According to HSE06, alpha-TiCl3 (R-3) has a net magnetization of 0.25 μ_B/atom. According to revPBE, CaFCl (11-20) (#194) (3.9-Å-thick slab) has an E_vac − E_VBM of 7.97 eV.